Compound	Case	Functional	Remark	Result
amorphous InGaZnO4 of low density (4.75 g/cm³)	O atom (bonded to 1 In and 2 Ga; 3.68 Å from the defect) at an O vacancy (charge 0; the missing O was bonded to 2 In and 1 Zn; nearest metals Zn at 1.6 Å, In at 1.9 Å, In at 2.5 Å, Ga at 3.0 Å and Ga at 3.5 Å)	r²SCAN	not checked against measurements; a learned potential made the glass; with the core hole its sign may differ	initial-state O 1s binding-energy shift (relative to its element's mean in the defect-free film) 0.66 eV; initial-state O 1s binding-energy shift (relative to the same atom without the defect) 0.10 eV
amorphous mixed oxide of indium, gallium and zinc in the atomic proportions 1:2:1	O atom (neighbours Ga at 1.85 Å (which has 4 O), Ga at 1.86 Å (5 O), In at 2.23 Å (6 O)), pristine structure from quench run 1	r²SCAN	not checked against measurements; a learned potential made the glass	initial-state O 1s binding-energy shift (relative to its element's mean in the defect-free film) -0.21 eV
amorphous mixed oxide of indium, gallium and zinc in the atomic proportions 1:1:4	O atom (bonded to 2 In and 2 Zn; 3.69 Å from the defect) at interstitial H (charge -1; as a hydroxyl; nearest metals Zn at 2.2 Å, Zn at 2.3 Å, In at 2.5 Å, Zn at 2.7 Å and Zn at 2.9 Å)	r²SCAN	not checked against measurements; a learned potential made the glass; metals trap two of the electrons, and in HSE06 such forms are almost never as stable as charge +1; includes a lasting rearrangement of the glass; without the cell's charged background, about 0.2 eV higher per unit of positive charge; with the core hole its sign may differ	initial-state O 1s binding-energy shift (relative to its element's mean in the defect-free film) -0.15 eV; initial-state O 1s binding-energy shift (relative to the same atom without the defect) -0.26 eV
amorphous mixed oxide of indium, gallium and zinc in the atomic proportions 2:1:3	O atom (bonded to 2 In and 2 Zn; 3.22 Å from the defect) at an O vacancy (charge 0; the missing O was bonded to 2 In and 1 Zn; nearest metals Zn at 1.7 Å, In at 1.9 Å, In at 2.1 Å, In at 3.3 Å and Zn at 3.5 Å)	r²SCAN	not checked against measurements; a learned potential made the glass; it may ionize in a larger cell; with the core hole its sign may differ	initial-state O 1s binding-energy shift (relative to its element's mean in the defect-free film) -0.09 eV; initial-state O 1s binding-energy shift (relative to the same atom without the defect) 0.15 eV
amorphous mixed oxide of indium, gallium and zinc in the atomic proportions 2:1:1	O atom (bonded to 2 In and 1 Zn; to 2 In, 1 Ga and 1 Zn without the defect; 2.59 Å from the defect) at interstitial H (charge +1; as a hydroxyl; nearest metals Ga at 2.5 Å, In at 2.7 Å, In at 3.0 Å, In at 3.3 Å and Zn at 3.5 Å)	r²SCAN	not checked against measurements; a learned potential made the glass; without the cell's charged background, about 0.2 eV higher per unit of positive charge; with the core hole its sign may differ	initial-state O 1s binding-energy shift (relative to its element's mean in the defect-free film) -0.25 eV; initial-state O 1s binding-energy shift (relative to the same atom without the defect) -0.02 eV
amorphous In-Zn oxide (In:Zn = 1:3)	O atom (bonded to 2 In and 2 Zn; 3.87 Å from the defect) at an O vacancy holding one H (charge -1; as H on metal; the missing O was bonded to 1 In and 3 Zn; nearest metals Zn at 2.0 Å, Zn at 2.1 Å, Zn at 2.4 Å, In at 2.5 Å and Zn at 3.1 Å)	r²SCAN	not checked against measurements; a learned potential made the glass; it may ionize in a larger cell; metals trap two of the electrons, and in HSE06 such forms are almost never as stable as charge +1; includes a lasting rearrangement of the glass; without the cell's charged background, about 0.2 eV higher per unit of positive charge; with the core hole its sign may differ	initial-state O 1s binding-energy shift (relative to its element's mean in the defect-free film) 0.30 eV; initial-state O 1s binding-energy shift (relative to the same atom without the defect) 0.17 eV
amorphous mixed oxide of indium, gallium and zinc in the atomic proportions 4:2:3	O atom (bonded to 1 In, 1 Ga and 1 Zn; 3.18 Å from the defect) at interstitial H (charge +1; as a hydroxyl; nearest metals Ga at 2.3 Å, Zn at 2.4 Å, Ga at 2.8 Å, In at 3.1 Å and Zn at 3.2 Å)	r²SCAN	not checked against measurements; a learned potential made the glass; without the cell's charged background, about 0.2 eV higher per unit of positive charge; with the core hole its sign may differ	initial-state O 1s binding-energy shift (relative to its element's mean in the defect-free film) -0.46 eV; initial-state O 1s binding-energy shift (relative to the same atom without the defect) 0.00 eV
amorphous mixed oxide of indium, gallium and zinc in the atomic proportions 3:1:2	O atom (bonded to 1 In and 2 Zn; 3.86 Å from the defect) at interstitial H (charge -1; as H on metal; nearest metals In at 1.8 Å, Ga at 2.2 Å, Zn at 2.3 Å, In at 3.1 Å and In at 3.3 Å)	r²SCAN	not checked against measurements; a learned potential made the glass; usually not the lowest form at this charge; without the cell's charged background, about 0.2 eV higher per unit of positive charge; with the core hole its sign may differ	initial-state O 1s binding-energy shift (relative to its element's mean in the defect-free film) -0.49 eV; initial-state O 1s binding-energy shift (relative to the same atom without the defect) -0.04 eV
amorphous oxide of In and Zn in the atomic ratio 1:1	O atom (bonded to 4 Zn; 3.41 Å from the defect) at interstitial H (charge +1; as a hydroxyl; nearest metals Zn at 2.4 Å, In at 2.5 Å, Zn at 2.6 Å, In at 2.6 Å and In at 2.7 Å)	r²SCAN	not checked against measurements; a learned potential made the glass; without the cell's charged background, about 0.2 eV higher per unit of positive charge; with the core hole its sign may differ	initial-state O 1s binding-energy shift (relative to its element's mean in the defect-free film) 0.27 eV; initial-state O 1s binding-energy shift (relative to the same atom without the defect) -0.05 eV
amorphous mixed oxide of indium, gallium and zinc in the atomic proportions 3:2:1	O atom (bonded to 2 In, 1 Ga and 1 Zn; to 1 In, 1 Ga and 1 Zn without the defect; 3.91 Å from the defect) at an O vacancy (charge 0; the missing O was bonded to 2 In and 2 Ga; nearest metals In at 1.9 Å, Ga at 2.2 Å, In at 2.3 Å, Ga at 2.4 Å and In at 2.9 Å)	r²SCAN	not checked against measurements; a learned potential made the glass; with the core hole its sign may differ	initial-state O 1s binding-energy shift (relative to its element's mean in the defect-free film) 0.69 eV; initial-state O 1s binding-energy shift (relative to the same atom without the defect) 0.29 eV
amorphous In-Ga-Zn oxide (In:Ga:Zn = 2:1:2)	O atom (bonded to 2 In and 1 Zn; to 2 In and 2 Zn without the defect; 3.62 Å from the defect) at an O vacancy holding two H (charge +2; as one H on metal and a hydroxyl; the missing O was bonded to 1 In, 1 Ga and 2 Zn; nearest metals Zn at 1.8 Å, Zn at 2.0 Å, Ga at 2.2 Å, In at 2.9 Å and Zn at 3.3 Å)	r²SCAN	not checked against measurements; a learned potential made the glass; without the cell's charged background, about 0.2 eV higher per unit of positive charge; with the core hole its sign may differ	initial-state O 1s binding-energy shift (relative to its element's mean in the defect-free film) -0.19 eV; initial-state O 1s binding-energy shift (relative to the same atom without the defect) 0.16 eV
amorphous oxide of Ga and Zn in the atomic ratio 5:1	O atom (bonded to 3 Ga; 3.94 Å from the defect) at an O vacancy holding one H (charge +1; as H on metal; the missing O was bonded to 3 Ga; nearest metals Ga at 1.7 Å, Ga at 1.8 Å, Ga at 2.2 Å, Ga at 3.5 Å and Ga at 3.5 Å)	r²SCAN	not checked against measurements; a learned potential made the glass; without the cell's charged background, about 0.2 eV higher per unit of positive charge; with the core hole its sign may differ	initial-state O 1s binding-energy shift (relative to its element's mean in the defect-free film) 0.14 eV; initial-state O 1s binding-energy shift (relative to the same atom without the defect) -0.07 eV
glassy In2O3	O atom (bonded to 3 In; 2.90 Å from the defect) at interstitial H (charge -1; as H on metal; nearest metals In at 1.9 Å, In at 2.0 Å, In at 2.8 Å, In at 2.8 Å and In at 3.3 Å)	r²SCAN	not checked against measurements; a learned potential made the glass; usually not the lowest form at this charge; without the cell's charged background, about 0.2 eV higher per unit of positive charge; with the core hole its sign may differ	initial-state O 1s binding-energy shift (relative to its element's mean in the defect-free film) -0.14 eV; initial-state O 1s binding-energy shift (relative to the same atom without the defect) 0.01 eV
amorphous oxide of Ga and Zn in the atomic ratio 1:1	O atom (bonded to 3 Ga and 1 Zn; to 3 Ga without the defect; 3.33 Å from the defect) at an O vacancy holding one H (charge -1; as H on metal; the missing O was bonded to 3 Ga; nearest metals Ga at 1.8 Å, Ga at 1.9 Å, Ga at 2.3 Å, Zn at 3.1 Å and Zn at 3.2 Å)	r²SCAN	not checked against measurements; a learned potential made the glass; metals trap two of the electrons, and in HSE06 such forms are almost never as stable as charge +1; without the cell's charged background, about 0.2 eV higher per unit of positive charge; with the core hole its sign may differ	initial-state O 1s binding-energy shift (relative to its element's mean in the defect-free film) -0.31 eV; initial-state O 1s binding-energy shift (relative to the same atom without the defect) -0.43 eV
glassy Ga2O3	O atom (bonded to 3 Ga; 3.70 Å from the defect) at interstitial H (charge +1; as a hydroxyl; nearest metals Ga at 2.4 Å, Ga at 2.5 Å, Ga at 2.5 Å, Ga at 2.7 Å and Ga at 2.8 Å)	r²SCAN	not checked against measurements; a learned potential made the glass; without the cell's charged background, about 0.2 eV higher per unit of positive charge; with the core hole its sign may differ	initial-state O 1s binding-energy shift (relative to its element's mean in the defect-free film) -0.65 eV; initial-state O 1s binding-energy shift (relative to the same atom without the defect) -0.02 eV
amorphous mixed oxide of indium, gallium and zinc in the atomic proportions 1:3:2	O atom (bonded to 2 Ga and 1 Zn; 2.93 Å from the defect) at an O vacancy holding one H (charge -1; as H on metal; the missing O was bonded to 1 In and 2 Ga; nearest metals Ga at 1.8 Å, Ga at 2.0 Å, Ga at 2.8 Å, In at 3.0 Å and Zn at 3.3 Å)	r²SCAN	not checked against measurements; a learned potential made the glass; metals trap two of the electrons, and in HSE06 such forms are almost never as stable as charge +1; includes a lasting rearrangement of the glass; without the cell's charged background, about 0.2 eV higher per unit of positive charge; with the core hole its sign may differ	initial-state O 1s binding-energy shift (relative to its element's mean in the defect-free film) 0.23 eV; initial-state O 1s binding-energy shift (relative to the same atom without the defect) -0.13 eV
amorphous In-Ga oxide (In:Ga = 3:1)	O atom (bonded to 4 In; 2.78 Å from the defect) at an O vacancy (charge +2; the missing O was bonded to 2 In and 1 Ga; nearest metals In at 2.4 Å, In at 2.5 Å, Ga at 3.0 Å, In at 3.2 Å and Ga at 3.4 Å)	r²SCAN	not checked against measurements; a learned potential made the glass; without the cell's charged background, about 0.2 eV higher per unit of positive charge; with the core hole its sign may differ	initial-state O 1s binding-energy shift (relative to its element's mean in the defect-free film) 0.39 eV; initial-state O 1s binding-energy shift (relative to the same atom without the defect) 0.26 eV
amorphous mixed oxide of indium, gallium and zinc in the atomic proportions 10:1:1	O atom (bonded to 2 In and 1 Ga; to 3 In and 1 Ga without the defect; 3.08 Å from the defect) at an O vacancy holding one H (charge +1; as H on metal; the missing O was bonded to 3 In and 1 Zn; nearest metals In at 2.1 Å, In at 2.2 Å, Zn at 2.4 Å, In at 2.8 Å and In at 3.4 Å)	r²SCAN	not checked against measurements; a learned potential made the glass; without the cell's charged background, about 0.2 eV higher per unit of positive charge; with the core hole its sign may differ	initial-state O 1s binding-energy shift (relative to its element's mean in the defect-free film) 0.07 eV; initial-state O 1s binding-energy shift (relative to the same atom without the defect) -0.24 eV